When trigonal Mn₂CoPt₉ (P-3m1) is calculated with optB88-vdW (remark: not the ground state), the net magnetization is 0.94 μB/atom.

When tetragonal Sc₃TiIn₄ (I4/mmm) is calculated with GGA-PBEsol, the net magnetization is 0.29 μB/atom.

When ScMn2Si2 (I4/mmm) (on the lattice of ErMn2Si2) is calculated with DFT-LDA, the net magnetization is 0.66 μB/atom.

We ran r2SCAN+SOC on D03 Fe₃Ga (Fm-3m) (sheared by +6.75% between the [001] and [110] axes) and found that its net magnetization is 1.90 μB/atom.

When orthorhombic MnPd₂PtO₆ (Cmmm) is calculated with HSE, the net magnetization is 0.50 μB/atom.

When cubic CrPd₃ (Pm-3m) (lattice parameters set to CrRh₃ values) is calculated with GGA-PBEsol, the net magnetization is 0.60 μB/atom.

When YErC4 (Cmmm) (on the lattice of LaYC4) is calculated with r²SCAN (remark: doubtful: the cell isn't fully relaxed), the net magnetization is 0.44 μB/atom.

When MnRh2Ga (Fm-3m) is calculated with BEEF-vdW, the net magnetization is 1.05 μB/atom.

When tetragonal MgTi₂Cu₃ (P4/mmm) (lattice parameters set to MgTi₂Pd₃ values) is calculated with SOGGA, the net magnetization is 0.18 μB/atom.

When hexagonal NbNi₂ (P6/mmm) (lattice parameters set to MoNi₂ values) is calculated with BEEF-vdW, the net magnetization is 0.00 μB/atom.

When antiperovskite Co₃InN (lattice parameters set to Co₃PdN values) is calculated with HSE, the net magnetization is 0.63 μB/atom.

When rhombohedral Nb₂IrCo₃ (R-3m) (lattice parameters set to Zr₂IrCo₃ values) is calculated with DFT-LDA, the net magnetization is 0.17 μB/atom.